We ran r2SCAN+rVV10 on a nanosheet of PtTe (R-3m, No. 166) (number of layers: 2) and found that its average DOS within approximately ±0.2 eV of the Fermi level is 0.444 states/eV per atom.

When the (010) surface of Pt2NiCd (C2/m, No. 12) (thickness t = 6.9 Å) is calculated with LDA, the work function φ is 4.91 eV.

When a nanosheet of Hf2TiSe6 (C2/m, No. 12) (1L nanosheet) is calculated with PBE+D3(BJ) (remark: doubtful), the average DOS within approximately ±0.2 eV of the Fermi level is 0.132 states/eV per atom.

We ran r2SCAN+rVV10 on a nanosheet of chromium tribromide (CrBr3) (R-3, No. 148) (number of layers: 2) and found that its IP is 6.91 eV.

We ran PBEsol on CuAl2SiN4 (P-6m2, No. 187) and found that its elastic tensor component C33 is 316.4 GPa and its elastic tensor component C44 is 98.66 GPa.

When a neutral indium vacancy (V(In)) (site 2 of 2) in InAl2N3 (P3m1, No. 156) (pure-element reservoirs, 36-atom supercell) is calculated with PBEsol, the E_form is 5.33 eV.

We ran PET-OMat-S (machine-learned potential) on substitutional silver on the cadmium site (Ag(Cd)) (site 2 of 2) in CdZnO2 (P3m1, No. 156) (substituted fraction x = 1/8) and found that its ΔE_sub is 2.66 eV.

When the (11-20) surface of hexagonal cesium magnesium chloride (thickness t = 14.9 Å) is calculated with PET-OMat-S (machine-learned potential), the E_surf is 0.13 J/m^2.

We ran PBE on a film with its surfaces parallel to the (001) planes of hafnium oxide (HfO2) (thickness: approx. 8 Å) and found that its IP is 7.26 eV.

When the (001) surface of GeSi3 (Cmcm) (5.9 Å film, hydrogen-capped) is calculated with SevenNet-0 (machine-learned potential), the γ (relative to bulk and molecular H2) is 0.036 J/m^2.

When a nanosheet of SnBiSbS4 (R3m, No. 160) (1L nanosheet) is calculated with LDA, the cleavage energy is 0.28 J/m^2.

When substitutional sulfur on the nitrogen site (S(N)) (site 4 of 8) in Ge2SiN4 (Pm, No. 6) (substituted fraction x = 1/16) is calculated with PBEsol, the ΔE_sub is 3.64 eV.

We ran PBEsol on the (11-20) surface of AlBNP (P3m1, No. 156) (thickness t = 6.3 Å) and found that its EA is 3.48 eV.

We ran r2SCAN on the (100) surface of HfPtGe2 (Pmn2_1, No. 31) (thickness t = 5.7 Å) (remark: doubtful: it includes the strain energy of another functional's geometry) and found that its E_surf is 1.43 J/m^2.

When a neutral selenium vacancy (V(Se)) (next to 3 Ti) in WTiSe4 (P-6m2, No. 187) (pure-element reservoirs, 24-atom supercell) is calculated with PBEsol (remark: doubtful: it includes the strain energy of another functional's geometry), the E_form is 1.35 eV.

We ran r2SCAN on the (100) surface of TiSiGe (C2/m) (6.9 Å film) (remark: doubtful: it includes the strain energy of another functional's geometry) and found that its E_surf is 1.47 J/m^2.

We ran PBEsol on CuAl5 (Cmmm, No. 65) and found that its average DOS within approximately ±0.4 eV of the Fermi level is 0.352 states/eV per atom.

We ran rSCAN on neutral antisite aluminum on the rhodium sublattice (Al(Rh)) in Ru3RhAl4 (Im-3m, No. 229) (pure-element reservoirs, 32-atom supercell) (remark: doubtful) and found that its E_form is 1.09 eV.

When a neutral platinum vacancy (V(Pt)) (next to 5 Mo and 7 Pt) in WMo2Pt6 (C2/m, No. 12) (simulation box of 27 atoms) is calculated with vdW-DF2, the average DOS within approximately ±0.4 eV of the Fermi level is 0.625 states/eV per atom.

When a nanosheet of Hg2GeO4 (Fddd, No. 70) (number of layers: 2) is calculated with PBE+D3(BJ), the IP is 6.75 eV.

We ran rVV10 on TiPBr (Pmmn) (remark: doubtful: the average over energy may be far from the value at the Fermi level itself, and can even change the other way) and found that its average DOS within approximately ±0.4 eV of the Fermi level is 0.267 states/eV per atom.

We ran PET-MAD-S 1.6 (machine-learned potential) on substitutional sulfur on the nitrogen site (S(N)) in In3NP2 (P3m1, No. 156) (substituted fraction x = 1/4) and found that its ΔE_sub is -2.27 eV.

We ran PBEsol on the (010) surface of SnGeSb2Te5 (Cm, No. 8) (thickness t = 6.1 Å) and found that its calculated Eg^dir is 0.651 eV.

We ran PBEsol on the (110) surface of niobium phosphide (NbP) (I4_1md, No. 109) (thickness t = 4.7 Å) and found that its work function φ is 4.75 eV.